Calculated properties

Crystal & Symmetry & Method & Volume [Å³ per atom] \\
\hline
Cd4HgSTe4 & R3m & HSE06 hybrid DFT & 33.3 \\
ordered NbMo3.5W2.5 & Pm, no. 6 & r2SCAN meta-GGA & 16.1 \\